Computed values

BaHfS3 [Pnma], (001) surface, 3.5 Å film; r2SCAN (remark: doubtful: it includes the strain energy of another functional's geometry); surface energy per unit area 0.95 J/m^2
Ba3AlInO6 [Cmcm]; MACE-MPA-0 (machine-learned potential); vt (polycrystal) 2.631 km s⁻¹; Debye temperature from elastic constants 343.8 K
KInH [R3̄m], Krᵢ× center, 24-atom simulation cell, with respect to the elemental phases; WC (remark: doubtful: it includes the strain energy of another functional's geometry); formation enthalpy 0.38 eV
ZrSnS₄(100) surface [P2₁], 18.7-Å-thick slab; r2SCAN; calculated electronic band gap 0.91 eV
KRuO3 [R-3]; PBEsol; D(E) averaged from about 0.4 eV below to about 0.4 eV above EF 0.534 states/eV per atom
ordered AgTlS₁.₅Te₀.₂₅Se₀.₂₅ [P1]; PET-MAD-S 1.6 (machine-learned potential); volume per atom 27.0 Å³ per atom
β-Y2Si2O7 [C2/m], Rh substituting for Si, 1 in 6; LDA; net spin magnetisation per cell 1 Bohr magnetons; maximum atom-resolved spin moment 0.403 Bohr magnetons
ZrSnSe₄ [P2₁/m]; rVV10; formation energy per atom -0.78 eV/atom
chalcopyrite copper gallium telluride, Bi_{Ga} center, 1 of 8 replaced; vdW-DF-cx (remark: doubtful: it includes the strain energy of another functional's geometry); substitution energy E_sub 1.41 eV
Ca₃Ga₄Si₂ [C2/m]; PET-MAD-S 1.6 (machine-learned potential) (remark: without LO-TO splitting); ω_max(Γ) 375 cm⁻¹
Ag₆ZnGa₅ [C2/m], Ga_{Ag}× center (site 2 of 2), cell size N_atoms = 36; HSE06; D(E) averaged from about 0.4 eV below to about 0.4 eV above EF 0.280 states/eV per atom
MgCo₃Al₂(110) surface [P4/mmm], 6.1-Å-thick slab; r2SCAN (remark: doubtful); work function 4.37 eV
Ti₂Ru₃Ga [P3̄m1], Ge_{Ga} center, 1 of 6 replaced; r2SCAN+SOC; D(E) averaged from about 0.4 eV below to about 0.4 eV above EF 0.489 states/eV per atom
Ba₅NbN₄F₂ [Amm2], O_{N} center (4-fold site), 1 of 16 replaced; HSE06; substitution energy E_sub -3.01 eV
Nb8Ir [I4/mmm], (100) surface, 9.7 Å film; HSE06; D(E) averaged from about 0.2 eV below to about 0.2 eV above EF 0.712 states/eV per atom
ordered Si₄Sn₁.₅Ge₁.₅C [C2]; LDA; calculated electronic band gap 0.00 eV
ordered Cd₀.₅Hg₀.₅Se₀.₂₅Te₀.₇₅ [P4̄m2]; LDA; calculated energy separation between the highest filled and lowest empty states 0.000 eV
Ta3S2 [I4/mmm]; LDA (remark: doubtful); D(E) averaged from about 0.4 eV below to about 0.4 eV above EF 0.565 states/eV per atom
W₂Ru₃Ir₃ [P6̄m2], Ta_{W} center (site 1 of 2), 1 of 6 replaced; HISS; D(E) averaged from about 0.4 eV below to about 0.4 eV above EF 0.287 states/eV per atom
La₃MnGa₃Ge₂(101̄0) surface [P6̄2m], 18.7-Å-thick slab; WC (remark: not the ground state); total magnetic moment per atom 0.30 μB per atom
CdHg₂Te₃ [Pmm2], Hgᵢ× center, cell size N_atoms = 24; HSE06; calculated widest band gap in the vicinity of the Fermi level 0.521 eV; calculated energy separation between the highest filled and lowest empty states 0.521 eV
HfZrTi4N6 [P3m1], neutral Ti vacancy (site 3 of 4), 48-atom cell; HSE12s; D(E) averaged from about 0.4 eV below to about 0.4 eV above EF 0.291 states/eV per atom
TaPd7 [C2/m]; PBEsol; D(E) averaged from about 0.4 eV below to about 0.4 eV above EF 0.629 states/eV per atom
MnPd₈(110) surface [I4/mmm], 11.6-Å-thick slab; mBEEF (remark: doubtful: it includes the strain energy of another functional's geometry); surface energy per unit area 1.42 J/m^2